Calculations on Al3InPSb3 [R3m, #160] (-1% uniaxial strain along [11-20]) with hybrid DFT (HSE06) yield a calculated minimum direct band gap of 0.973 eV, a ΔE vs. the undeformed cell of 0.794 meV/atom and a stress along the uniaxial loading direction (positive for tension) of -0.900 GPa.
Calculations on Zn3CdBe4Se8 [P3m1, #156] with hybrid DFT (HSE06) yield a calculated minimum direct band gap of 2.571 eV.